Computed values

1. oxidative addition reaction MoI4 + NH3 → MoH(NH2)I4 in the gas phase: ωB97X-D3(BJ) Hirshfeld charge on the Mo in the product 0.46 e
2. the gas-phase reaction MoO2Br2 + Si(NH2)4 → MoO(OSi(NH2)3)(NH2)Br2, second reactant: a molecular model of an amino group; surface modeled: silicon nitride: ωB97X-V (remark: the new group bends back onto the metal, which a surface may not allow) Hirshfeld charge on the Mo in the product 0.85 e, Hirshfeld charge on the Si in the product 0.49 e
3. the gas-phase reaction Mo(CO)5 + SiH3NHSiH3 → MoH(N(SiH3)2)(CO)5, second reactant: a molecular model of an imide bridge; surface modeled: silicon nitride: ωB97X-D3(BJ) (remark: the product's new H bridges the metal and a ligand's carbon) Hirshfeld charge on the Mo in the product 0.34 e
4. gas-phase addition of CH3OH to MoO2Br2 to form MoO(CH3O)(OH)Br2: ωB97X-D3(BJ) Hirshfeld charge on the Mo in the product 0.86 e
5. the gas-phase reaction MoOCl4 + SiCl(OSiH3)3 → Mo(OSi(OSiH3)3)Cl5, second reactant: a molecular model of a chloride; surface modeled: silica: ωB97X-D3(BJ) Hirshfeld charge on the Mo in the product 0.80 e, Hirshfeld charge on the Si at the reaction site in the product 0.62 e
6. the gas-phase reaction Mo(CO)5 + Si(OH)2(OSiH3)2 → MoH(OSi(OH)(OSiH3)2)(CO)5, second reactant: a molecular model of a geminal silanol; surface modeled: silica: ωB97X-D3(BJ) Hirshfeld charge on the Mo in the product 0.33 e
7. gas-phase addition of CH3OH to MoO2F2 to form MoO(CH3O)(OH)F2: ωB97X-D3(BJ) Hirshfeld charge on the Mo in the product 1.05 e
8. the gas-phase reaction MoCl5 + Si(O)(OSiH3)2 → Mo(OSiCl(OSiH3)2)Cl4, second reactant: a molecular model of a silanone, which is an Si=O; surface modeled: silica: ωB97X-D3(BJ) Hirshfeld charge on the Mo in the product 0.75 e, Hirshfeld charge on the Si at the reaction site in the product 0.56 e
9. gas-phase addition of SiH2Cl2 to MoO2Cl2 to form MoO(SiH2ClO)Cl3: ωB97X-D3(BJ) Hirshfeld charge on the Mo in the product 0.86 e, Hirshfeld charge on the Si in the product 0.42 e
10. gas-phase reaction MoO2Br2 + Si(NH2)(OSiH3)3 → MoO(NHSi(OSiH3)3)(OH)Br2, second reactant: a molecular model of an amino group on oxide; surface modeled: silicon oxynitride: ωB97X-D3(BJ) (remark: the new group bends back onto the metal, which a surface may not allow) Hirshfeld charge on the Mo in the product 0.85 e
11. the gas-phase oxidative addition Mo(CH2CHCH2)Cp(CO) + HI → MoH(CH2CHCH2)CpI(CO): ωB97X-D3(BJ) Hirshfeld charge on the Mo in the product 0.39 e
12. gas-phase addition of SiH4 to MoO2F2 to form MoH(O)(SiH3O)F2: ωB97X-D3(BJ) Hirshfeld charge on the Mo in the product 0.99 e, Hirshfeld charge on the Si in the product 0.42 e